Calculations on trigonal CaYZn2Ga2 [P-3m1] (ε_biax = +2% in the (0001) plane) with HSE06 yield an electronic density of states near the Fermi level (within about 0.2 eV) of 0.323 states/eV per atom.
With LDA, we obtain for tetragonal NaCaIrH6 [P4/nmm] (biaxially strained by +1.6% in the (001) plane, cell otherwise fixed) an electron effective mass of 0.53 m0.